Crystal, Symmetry, System, Functional, Remark, Result, lab value
Li5Cd4, P-3m1, -, r²SCAN, -, ρ(300 K) 12.4 μΩ·cm, -
InGa4P2As3, R3m, -, MACE-MPA-0 (machine-learned potential), -, volume per atom 23.7 A^3/atom, -
cubic perovskite SrFeO3, Pm-3m, +4.5% uniaxial strain along [001], TM, -, "DOS near EF (about ±0.2 eV) 0.226 states/eV per atom; spin polarization P close to the Fermi level -26.88 %; highest spin moment of any atom 2.909 μ_B; energy difference ΔE with respect to the unstrained lattice 15.00 meV per atom; σ (uniaxial, tension positive) 9.064 GPa", "unstrained SrFeO3 (cubic perovskite, Pm-3m): ordered moment = 2.7 μB (for Fe, 77 K, stoichiometric, helical order)"
Mn2GaSi, P4/mmm, on the lattice of Mn2AlSi, HSE06, "doubtful: the cells may be in different spin or electronic states, so their differences needn't come from the stated change", highest spin moment of any atom 3.150 μ_B, -
Hf2TiGeC4, P3m1, -, PET-MAD-S 1.6 (machine-learned potential), -, Hill-averaged shear modulus GH 59.86 GPa; VRH Young's modulus 158.6 GPa; elastic stiffness coefficient c11 238.4 GPa; elastic stiffness coefficient c12 102.5 GPa; elastic stiffness coefficient c13 107.6 GPa; elastic stiffness coefficient c33 242.7 GPa, -
1T-HfSe2, -, -1.6% uniaxial strain along [11-20], rev-vdW-DF2, -, "energy difference ΔE with respect to the unstrained lattice 2.642 meV per atom; σ (uniaxial, tension positive) -1.885 GPa", -
BaPb2SrO4, Cmmm, -, HSE06, -, volume per atom 18.3 A^3/atom, -
Y2PtCd, Fm-3m, -, r²SCAN, -, E_form -0.82 eV/atom, -